Simulation summary

Q: What does r2SCAN meta-GGA give for the Ir_Cu-O_i pair in Cu (Fm3̄m, No. 225) (108-site supercell, 2.08 Å apart, sharing 4 host neighbours, O beside 5 Cu)?
A: The closest O-Cu contact is 1.92 Å.